First-principles data

ThSbSe (P4/nmm)
functional: r²SCAN+rVV10
atomic volume: 26.6 Å3/atom

SiP2O7 (silicon pyrophosphate) (P6_3/m)
functional: r²SCAN+rVV10
theoretical density: 2.94 g/cc
energy above the lowest-energy combination of other phases: 13 meV per atom
atomization energy per atom: 5.70 eV per atom
lab value: SiP2O7 (AIII, monoclinic, P21/c): density 3.046 g/cm³ (single crystal, X-ray density, X-ray diffraction)

CuCd2AlS4 (31-1) (Cm)
functional: r2SCAN meta-GGA
E_surf: 0.45 J/m2

defect chalcopyrite zinc thiogallate
functional: HSE06+D3
theoretical Eg^dir: 3.69 eV
theoretical band gap with SOC: 3.65 eV
theoretical density: 3.92 g/cc
energy above the lowest-energy combination of other phases: -33 meV per atom
lab value: density 3.8 g/cm³ (thiogallate)